Ge2SiC in Pmm2, No. 25, -2% strain applied along the [010] axis by GGA-PBE => frequency of the lowest Γ-point optical mode (negative values denote imaginary frequencies) 128.9 cm^-1
Zr5SiN8 in I-4, No. 82 by PET-OMat-S (machine-learned potential) => frequency of the lowest Γ-point optical mode (negative values denote imaginary frequencies) 78.11 cm^-1
NaSn2 in I4/mmm, No. 139, at the lattice parameters of NaIn2 by GGA-PBEsol => frequency of the lowest Γ-point optical mode (negative values denote imaginary frequencies) 42.69 cm^-1
Ga2CO in P-6m2, No. 187 by DFT-LDA => frequency of the lowest Γ-point optical mode (negative values denote imaginary frequencies) 59.78 cm^-1
CaMn2Sb2 in P-3m1, No. 164 by r²SCAN => frequency of the lowest Γ-point optical mode (negative values denote imaginary frequencies) 64.53 cm^-1
CaCdCl4, atomically thin sheet, uniaxial strain of -1.5% in the sheet plane, transverse to the shortest primitive vector by GGA-PBE => frequency of the lowest Γ-point optical mode (negative values denote imaginary frequencies) 53.30 cm^-1
HfTiCoSi2 in I-4m2, No. 119 by PET-OMat-S (machine-learned potential) => frequency of the lowest Γ-point optical mode (negative values denote imaginary frequencies) 107.6 cm^-1
Zn3SSe2 in I-4m2, -2% uniaxial strain along [001] by GGA-PBEsol => frequency of the lowest Γ-point optical mode (negative values denote imaginary frequencies) 65.60 cm^-1
Cu2O in Pn-3m, +3% uniaxial strain along [111], other dimensions held by GGA-PBEsol => frequency of the lowest Γ-point optical mode (negative values denote imaginary frequencies) 64.71 cm^-1
BaSr2Zr3O9 in P-3m1, No. 164 by SevenNet-l3i5 (machine-learned potential) => frequency of the lowest Γ-point optical mode (negative values denote imaginary frequencies) -128.3 cm^-1
CdHgAsBr in R3m, No. 160 by PET-OMat-S+D3(BJ) (machine-learned potential) => frequency of the lowest Γ-point optical mode (negative values denote imaginary frequencies) 10.97 cm^-1
Ti4NbN5 in R-3m, No. 166 by PET-OMat-S (machine-learned potential) => frequency of the lowest Γ-point optical mode (negative values denote imaginary frequencies) 114.3 cm^-1
cubic lithium bismuthide in Fm-3m, No. 225, +1.2% biaxial strain parallel to (001) by GGA-PBEsol => frequency of the lowest Γ-point optical mode (negative values denote imaginary frequencies) 159.3 cm^-1
Mn3Co6Ga2Si in P-3m1, No. 164 by MACE-MPA-0 (machine-learned potential) => frequency of the lowest Γ-point optical mode (negative values denote imaginary frequencies) 97.52 cm^-1
LiTlCl3 in Fm-3m, No. 225 by GGA-PBEsol => frequency of the lowest Γ-point optical mode (negative values denote imaginary frequencies) -178.4 cm^-1
CaF2-type nickel disilicide, -4.5% strain along [001], no Poisson relaxation by GGA-PBE => frequency of the lowest Γ-point optical mode (negative values denote imaginary frequencies) 318.9 cm^-1